Computed values

Q: What does LDA give for ordered Mg<sub>0.75</sub>Zn<sub>0.25</sub>O (space group P-6m2)?
A: The cell volume per atom is 10.9 A^3/atom.

Q: What does PBEsol give for TiMoCAs (space group P-6m2) (lattice fixed to that of TiNbCAs)?
A: The N(E) within ~0.2 eV of E<sub>F</sub> is 0.438 states/eV per atom.

Task: estimate the HSE06 result for BaLaPd<sub>2</sub>P<sub>2</sub> (space group P-3m1) (at 3 gigapascals).
Answer: N(E) within ~0.2 eV of E<sub>F</sub> 0.208 states/eV per atom

Q: What does TASK give for OsRuFe<sub>2</sub>P<sub>8</sub> (space group C2/m) (uniaxial [001] strain of +1%)?
A: The calculated electronic band gap is 0.59 eV.